Benchmark for wolframite-type ScTaO4 (P2/c)

Melting point
- calculated, PET-MAD corrected by r2SCAN, by thermodynamic integration: 2002 K
- expt.: 2300 °C, or 2573 K